First-principles data

Crystal	Theory	Remark	Distance to the nearest Al atom (at its lowest site) [Å]	Height above the clean surface's outermost atom (at its lowest site) [Å]	Bader charge (at its lowest site) [e]	Magnitude of its Hirshfeld spin moment (at its lowest site) [μB]
single adsorbed Al atom on Al(111) surface-alloyed with Bi to 25% of the top layer	r²SCAN+rVV10	the adatom is metastable, as it's lower once it enters or rearranges the surface; the added element's arrangement is assumed	2.75	0.94	0.14	0.00